First-principles data

MoNiB in Pnma / r²SCAN / K_0: 310 GPa
MoCrGaC in P-6m2 / r²SCAN / site-projected magnetic moment of Mo: -0.05 Bohr magnetons / site-projected magnetic moment of Cr: 1.98 Bohr magnetons / site-projected magnetic moment of C: -0.11 Bohr magnetons
Ti4CoGa3 in Pmm2 / r²SCAN / magnetization M: 0.0 μB per atom
PuI4 in P-1 / r2SCAN+rVV10 / formation enthalpy: -1.1 eV atom⁻¹
Pb5Zr4TiO15 in Cm / r²SCAN / 46 component of the elastic stiffness tensor in Voigt notation: 10.8 GPa
YAuIn5 in P4/mmm / r²SCAN / width of the hyperbolic region: 0.00 eV / interband ε_2 averaged over 800–2500 nm: 49
NaFe2(HPO4)(PO4) in P-1 / r2SCAN+U / effective mass of conduction electrons along a direction inclined 9° to the reciprocal lattice vector a*: 1.2 m₀ / effective electron mass at 20° to the [01−1] direction: 1.6 m₀ / electron effective mass at 23° from the normal to the ac plane: 2.2 m₀
YSe3 in Cmcm / r2SCAN+rVV10 / ε_2^inter(3 eV): 2.9 / ε_2^inter(5 eV): 8.7
Ti3Ga2Al in C2/c / r²SCAN / formation enthalpy: -0.5 eV atom⁻¹
Sc3Rh4Bi in R-3m / r²SCAN / R(450 nm): 39 % / R(550 nm): 51 % / R(633 nm): 44 % / R(650 nm): 44 %
K2UO4 in Pbam / r2SCAN shifted to the HSE06 gap + SOC / photon energy hν at the 1 per micron onset of direct absorption: 4.02 eV / computed absorption onset relative to the band gap: 0.32 eV / photon energy hν at the 10 per micron onset of direct absorption: 4.52 eV / coefficient of direct absorption for 589 nm light: 0.00 per μm / limiting efficiency of a 0.5-micrometre-thick solar cell based on the direct absorption spectrum: 0.2 %
Pm(CN2)Cl in P21/m / r2SCAN shifted to the HSE06 gap / refractive index at 589 nm nearly normal to the ab plane: 1.97 / index of refraction along b at a wavelength of 589 nm: 1.98 / index of refraction at 589 nm along a principal axis tilted 10° from a: 2.46
Rh5SnGe in P4/mmm / r²SCAN / L* value: 82 / CIELAB a* (+ red, − green): 0.00 / CIELAB b*: -1 / chroma (C*_ab): 1
TiCuAg in P4/nmm / r²SCAN / per-atom electron population of the occupied Ti(3d) states: 3.0 / occupied Ti 3d band center relative to the Fermi level: -1.55 eV / per-atom electron population of the occupied Cu(3d) states: 9.7 / occupied Cu 3d band center relative to the Fermi level: -3.19 eV / per-atom electron population of the occupied Ag(4d) states: 9.9 / occupied Ag 4d band center relative to the Fermi level: -4.88 eV
NaLuBeSe3 in Cmcm / HSE / computed E_gap: 3.0 eV
Mn2Al3 in P-1 / r²SCAN / K_0: 96 GPa